Simulation summary

Formula; Space group; Functional; Result; measured
La7InAl7SbO24; P1; r2SCANh; "mass per unit volume 6.55 g/cc; energy above the lowest-energy combination of other phases 69 meV/atom"; -
Zr16AlSi7; I422; DFT-r2SCAN; "mass per unit volume 5.94 g/cc; energy above the lowest-energy combination of other phases 5 meV/atom; energy of cohesion 6.07 eV per atom; total density of states (TDOS) at EF 0.50 per eV per atom"; -
cubic strontium ferrate(IV); -; BEEF-vdW; "mass per unit volume 5.51 g/cc; energy above the lowest-energy combination of other phases -16 meV/atom; total density of states (TDOS) at EF 0.22 per eV per atom"; density = 5.488 g/cm³ (perovskite, from unit-cell volume)
Sr2SiS4; P21/m; r2SCAN+rVV10; "mass per unit volume 3.26 g/cc; energy above the lowest-energy combination of other phases -65 meV/atom; energy of cohesion 4.84 eV per atom"; density = 3.23 g/cm³ (monoclinic, X-ray density)